Calculated properties

tetragonal Ag₃TiZn₁₂ (P4/mmm, tetragonal)
functional: PET-OMAD-S (machine-learned potential)
elastic constant C44: 52.10 GPa
Poisson's ratio (Hill average): 0.305

tetragonal AlCu₂Pt (I-4m2, tetragonal)
functional: EAM (force field)
elastic constant C44: 60.87 GPa
Poisson's ratio (Hill average): 0.370
longitudinal speed of sound in a polycrystal: 3.999 km/s
transverse speed of sound in a polycrystal: 1.816 km/s
elastic Debye temperature: 258.2 K

GaSnBi (I4mm)
functional: PET-OMat-S (machine-learned potential)
elastic constant C44: 1.84 GPa
Poisson's ratio (Hill average): 0.459
longitudinal speed of sound in a polycrystal: 2.488 km/s
transverse speed of sound in a polycrystal: 0.682 km/s
elastic Debye temperature: 77.57 K

CoCuIn3 (P3m1)
functional: SevenNet-0 (machine-learned potential)
elastic constant C44: 20.68 GPa
Poisson's ratio (Hill average): 0.401
longitudinal speed of sound in a polycrystal: 3.779 km/s
transverse speed of sound in a polycrystal: 1.538 km/s
elastic Debye temperature: 195.6 K

tetragonal Al₅PtRh₄ (P4/mmm, tetragonal)
functional: PET-OMat-S (machine-learned potential)
elastic constant C44: 99.75 GPa
Poisson's ratio (Hill average): 0.354
longitudinal speed of sound in a polycrystal: 5.473 km/s
transverse speed of sound in a polycrystal: 2.600 km/s
elastic Debye temperature: 363.3 K

tetragonal CaPRh (I4₁md, tetragonal)
functional: PET-MAD-S 1.6 (machine-learned potential)
elastic constant C44: 35.07 GPa
Poisson's ratio (Hill average): 0.352
longitudinal speed of sound in a polycrystal: 5.666 km/s
transverse speed of sound in a polycrystal: 2.705 km/s
elastic Debye temperature: 338.1 K

Z phase (CrNTa)
functional: MACE-MPA-0 (machine-learned potential)
elastic constant C44: 108.1 GPa
Poisson's ratio (Hill average): 0.301
longitudinal speed of sound in a polycrystal: 5.931 km/s
transverse speed of sound in a polycrystal: 3.162 km/s
elastic Debye temperature: 470.7 K

tetragonal InSe₄Sn₃ (P4/mmm, tetragonal)
functional: PET-OMat-S (machine-learned potential)
elastic constant C44: 11.30 GPa
Poisson's ratio (Hill average): 0.306
longitudinal speed of sound in a polycrystal: 3.519 km/s
transverse speed of sound in a polycrystal: 1.862 km/s
elastic Debye temperature: 205.5 K

tetragonal AsBiK₂Mg₂ (P4mm, tetragonal)
functional: PET-OMat-S (machine-learned potential)
elastic constant C44: 11.43 GPa
Poisson's ratio (Hill average): 0.229
longitudinal speed of sound in a polycrystal: 3.352 km/s
transverse speed of sound in a polycrystal: 1.987 km/s
elastic Debye temperature: 208.4 K

trigonal Ge₂SSe₂Sn (P3m1, trigonal)
functional: PET-OMat-S (machine-learned potential)
elastic constant C44: 25.89 GPa
Poisson's ratio (Hill average): 0.255

rhombohedral Ag₂Mg₂Sn₂Sr (R-3m, rhombohedral)
functional: MACE-MPA-0 (machine-learned potential)
elastic constant C44: 18.37 GPa
Poisson's ratio (Hill average): 0.297
longitudinal speed of sound in a polycrystal: 3.300 km/s
transverse speed of sound in a polycrystal: 1.772 km/s
elastic Debye temperature: 202.0 K

hexagonal GeNi₃Si (P-6m2, hexagonal)
functional: SevenNet-0 (machine-learned potential)
elastic constant C44: 30.26 GPa
Poisson's ratio (Hill average): 0.399
longitudinal speed of sound in a polycrystal: 5.484 km/s
transverse speed of sound in a polycrystal: 2.249 km/s
elastic Debye temperature: 326.6 K

hexagonal AgAlCo₂ (P-6m2, hexagonal)
functional: PET-OMat-S (machine-learned potential)
elastic constant C44: 48.68 GPa
Poisson's ratio (Hill average): 0.319
longitudinal speed of sound in a polycrystal: 5.044 km/s
transverse speed of sound in a polycrystal: 2.600 km/s
elastic Debye temperature: 365.2 K

LaPd4Al2 (I4/mmm)
functional: PET-OMat-S (machine-learned potential)
elastic constant C44: 27.46 GPa
highest zone-centre vibration of the computed cell: 355.4 cm⁻¹
Poisson's ratio (Hill average): 0.374
longitudinal speed of sound in a polycrystal: 4.411 km/s
transverse speed of sound in a polycrystal: 1.979 km/s
elastic Debye temperature: 255.4 K

trigonal CoIrLaO₆ (P312, trigonal)
functional: CHGNet 0.3.0 (machine-learned potential)
elastic constant C44: 23.12 GPa
Poisson's ratio (Hill average): 0.370
longitudinal speed of sound in a polycrystal: 4.071 km/s
transverse speed of sound in a polycrystal: 1.847 km/s
elastic Debye temperature: 263.4 K

trigonal MoTa₂ (P-3m1, trigonal)
functional: EAM (force field)
elastic constant C44: 72.14 GPa
Poisson's ratio (Hill average): 0.330
longitudinal speed of sound in a polycrystal: 4.608 km/s
transverse speed of sound in a polycrystal: 2.320 km/s
elastic Debye temperature: 300.5 K

hexagonal AlNi₅ (P-62m, hexagonal)
functional: MACE-MPA-0 (machine-learned potential)
elastic constant C44: 57.34 GPa
Poisson's ratio (Hill average): 0.327
longitudinal speed of sound in a polycrystal: 5.820 km/s
transverse speed of sound in a polycrystal: 2.949 km/s
elastic Debye temperature: 439.8 K

hexagonal CaLa₃Te₄ (P6₃/mmc, hexagonal)
functional: PET-OMAD-S (machine-learned potential)
elastic constant C44: 31.39 GPa
Poisson's ratio (Hill average): 0.363

tetragonal CrGe₃Ti₄ (I4/mcm, tetragonal)
functional: PET-OMat-S (machine-learned potential)
elastic constant C44: 61.39 GPa
Poisson's ratio (Hill average): 0.263
longitudinal speed of sound in a polycrystal: 6.278 km/s
transverse speed of sound in a polycrystal: 3.559 km/s
elastic Debye temperature: 475.7 K

tetragonal BaO₆Sc₂Sr₂ (I4/mmm, tetragonal)
functional: rigid-ion Morse (force field)
elastic constant C44: 34.11 GPa
Poisson's ratio (Hill average): 0.363
longitudinal speed of sound in a polycrystal: 5.487 km/s
transverse speed of sound in a polycrystal: 2.548 km/s
elastic Debye temperature: 337.8 K

tetragonal S₄SeZn₅ (I-4, tetragonal)
functional: Stillinger-Weber (force field)
elastic constant C44: 31.28 GPa
highest zone-centre vibration of the computed cell: 459.9 cm⁻¹
Poisson's ratio (Hill average): 0.339
longitudinal speed of sound in a polycrystal: 5.201 km/s
transverse speed of sound in a polycrystal: 2.569 km/s
elastic Debye temperature: 313.3 K

Mg3Si2 (P4/mbm)
functional: PET-OMAD-S (machine-learned potential)
elastic constant C44: 24.51 GPa
Poisson's ratio (Hill average): 0.287
longitudinal speed of sound in a polycrystal: 6.586 km/s
transverse speed of sound in a polycrystal: 3.598 km/s
elastic Debye temperature: 448.5 K

MnPd4Al5 (P4/mmm)
functional: SevenNet-0 (machine-learned potential)
elastic constant C44: 54.54 GPa
Poisson's ratio (Hill average): 0.394
longitudinal speed of sound in a polycrystal: 4.976 km/s
transverse speed of sound in a polycrystal: 2.083 km/s
elastic Debye temperature: 288.9 K

KCrSeTe (R3m)
functional: SevenNet-0 (machine-learned potential)
elastic constant C44: 18.77 GPa
Poisson's ratio (Hill average): 0.298
longitudinal speed of sound in a polycrystal: 3.662 km/s
transverse speed of sound in a polycrystal: 1.963 km/s
elastic Debye temperature: 218.3 K